ilmenite zinc metastannate(0001) surface, film 9.5 angstroms in thickness by rigid-ion Morse (force field) -> surface energy 0.88 J/m²
orthorhombic Y₂Sc₃N₅(010) surface in #71, film 9.3 angstroms in thickness by GGA-PBEsol -> surface energy 1.15 J/m²
monoclinic LiNbO₃ (lithium niobate) in #15, (001) face, film 19.6 angstroms in thickness by r²SCAN -> surface energy 2.31 J/m²
rock-salt ScN in Fm-3m, (001) surface, 20.1 Å film by GGA-PBE (remark: doubtful: it includes the strain energy of another functional's geometry) -> surface energy 1.22 J/m²
BeTe in F-43m, (110) surface, 17.8 Å film by PET-OMAD-S (machine-learned potential) -> surface energy 0.51 J/m²
rutile tin dioxide(100) surface, film 14.5 angstroms in thickness by GGA-PBEsol (remark: doubtful: it includes the strain energy of another functional's geometry) -> surface energy 1.27 J/m²
rhombohedral Nb₂CN(11-20) surface in #166, film 4.7 angstroms in thickness by GGA-PBE (remark: doubtful: it includes the strain energy of another functional's geometry) -> surface energy 2.71 J/m²
wurtzite zinc sulfide(10-10) surface, film 6.7 angstroms in thickness by GGA-PBE -> surface energy 0.36 J/m²
Ga2PSb in P3m1, (11-20) surface, 6.1 Å film by GGA-PBE (remark: doubtful: it includes the strain energy of another functional's geometry) -> surface energy 0.42 J/m²
trigonal RuCo₃Ni₂(11-20) surface in #156, film 7.6 angstroms in thickness by GGA-PBEsol -> surface energy 2.89 J/m²
orthorhombic ZnSn₂O₅(001) surface in #63, film 15.4 angstroms in thickness by MACE-MPA-0+D3(BJ) (machine-learned potential) -> surface energy 1.70 J/m²
hexagonal MgPb₂(11-20) surface in #187, film 3.5 angstroms in thickness by PET-OMAD-S (machine-learned potential) -> surface energy 0.46 J/m²